rutile (TiO2), O vacancy neighboring a Mg dopant on a Ti site, charge 0, atom: O with 2 Ti at 1.85 to 1.87 Å and 1 Mg at 1.94 Å, 1.9 Å from the defect by r2SCAN ΔSCF (remark: such values missed their lab check) -> O 1s core-level binding energy shift from the defect-free crystal -0.13 eV, initial-state term of ΔEB(O 1s) (defective minus perfect crystal) -0.33 eV, final-state relaxation contribution to the O 1s BE shift from the perfect-lattice value 0.20 eV
(101) α-cristobalite SiO2 bearing 4.9 NH2 groups per nm², etch step (*O)3Si(NH2) + HCl(g) → (*O)2SiCl(NH2) + *OH (HCl breaking the Si-O back bond), computational cell spanning 1.63 nm² in the surface plane by HSE06-D3(BJ)//r2SCAN+rVV10 with a CCSD(T) cluster correction (remark: r2SCAN+rVV10 missed its lab check on barriers; a higher saddle may lie on the way; a proton is already shared or passed in the adsorbed state; the surface is metastable, as it has a lower form) -> activation energy Ea with respect to the adsorbed reactant state 1.84 eV
ordered ZnSe0.25S0.75 [No. 215], Ni dopant on a Zn site, ordered alloy by r2SCAN with HSE06 band edges (remark: such peaks were too low in GaN; this method missed its lab check on levels) -> luminescence peak if a centre of charge -1 captures a hole radiatively 1.85 eV
the Σ31 (51-60) twin boundary in WC-type TaN by PBEsol + Landauer transport (remark: the same calculation in r2SCAN missed its lab check on pure metals' clean boundaries; a lower structure may exist; sensitive to the cell, as the crystal has few channels) -> RA 118 fΩ m², mean probability of electron backscattering at the interface 84.2 %, areal Landauer conductance 0.007148 ×10¹⁵ S/m²
beta-Ga2O3 [C2/m], Li on Ga's site next to interstitial Li, charge 0, spin 1/2, on the Ga site with 4 O at a mean 1.84 Å, about C1 symmetry, nucleus: Ga with 6 O at 1.93 to 2.06 Å, 2.0 Å from the atom with the most spin by DD-PBE0 on HSE06 geometries (remark: a lower, rearranged state exists) -> e²qQ/h for ⁶⁹Ga 11.6 MHz, spin density integrated over the atom's Voronoi cell -0.006 electrons
a single Fe adatom at an A step (with a square microfacet) of Ag(111) by PBEsol -> energy at the lower step edge relative to the terrace -0.721 eV
breaking of the Hf-O bond in a cluster model of HfO2, Hf(OH)3-OHf(OH)3, on reaction with HF in the aqueous phase, 6 additional explicit H₂O, etchant at 1 mol L⁻¹, path starting with binding of the new group at the metal center by LC-ωPBE-D3(BJ)/SMD//B3LYP-D4 (remark: this method missed its lab check; includes the metal's uptake of water; the metal may hold too few waters; forms with a further bridge, which can be much lower, were left out) -> Gibbs free energy of the reactant complex relative to the separated reactants at 25 °C -128.1 kJ mol⁻¹, ΔG‡(TS1) vs. separated reactants (Hf–F formation, 25 °C) -101.1 kJ mol⁻¹, Gibbs energy with respect to the infinitely separated reactants of the intermediate with the bond intact and a new group other than water coordinated to the metal at 25 °C -165.2 kJ mol⁻¹, free energy of the second transition state (Hf–O bond breaking) relative to the isolated reactants at 25 °C -109.9 kJ mol⁻¹, G(product complex) − G(separated reactants) at 25 °C -151.0 kJ mol⁻¹
cyclo[CH(SiCl2)CHCHCHCH]* → (Cp)* + SiCl2* on the Si/Ti-terminated C54-TiSi2(131) surface (axes a < b < c) by RPBE//rev-vdW-DF2 -> activation energy from the adsorbed reactant 0.69 eV
cubic diamond (C), S on a lattice site neighboring S on a lattice site, charge +1, spin 1/2, about C2h symmetry, nucleus: S with 3 C at 1.67 to 1.73 Å and 1 S at 1.70 Å, part of the defect and with the most spin, mean of 2 alike by PBEsol on HSE06 geometries (remark: the isotropic part lacks core polarization) -> isotropic ³³S hyperfine constant -1.02 MHz, ³³S anisotropic hf interaction constant b (A_parallel = a_iso + 2b) 7.78 MHz
carbon-bridged OSG (SiCOH) with bridging CH2:O = 1:3 (model Si32C16O48H32), one HF molecule, at one cell's bottleneck, in a ring of 11 Si, 5 C and 6 O atoms, centred 1.52 Å from the nearest atom of the undisturbed glass, closest contact F to H 2.17 Å by rev-vdW-DF2 on r2SCAN+rVV10 geometries (remark: not checked against measurements; the glass is a bond-switching model) -> bottleneck energy of the easiest permeation path through the glass, relative to the permeant in vacuum -0.04 eV, migration energy Em (deepest site to the peak of the lowest-barrier path across the glass) 0.50 eV
β-Si3N4(0001) surface with 6.0 OH and 6.0 NH groups per nm², C atom (in C12H33HfN4; bonded to 2 H, N and C; one of 4 alike) of reacted Hf(NEtMe)4 (turned into C12H33HfN4 (with H from the slab, on O)), adsorption density 0.67 nm⁻² by PBEsol ΔSCF on r2SCAN+rVV10 geometries (remark: not checked against measurements; the surface is metastable, as it has a lower form; other products may be lower) -> EB(C 1s) − EB(C 1s of C bonded to 2 H, N and C in gas-phase Hf(NEtMe)4) 0.16 eV
fluorite CeO2, Ni dopant on a Ce site by HSE06 (remark: this charge state isn't settled) -> shortest Ni–O separation, defect charge +6 1.80 Å, nickel displacement from the lattice site in the +6 charge state 1.20 Å, shortest Ni–O separation, defect charge +5 1.86 Å, nickel displacement from the lattice site in the +5 charge state 1.05 Å, shortest Ni–O separation, defect charge +3 1.84 Å, nickel displacement from the lattice site in the +3 charge state 1.11 Å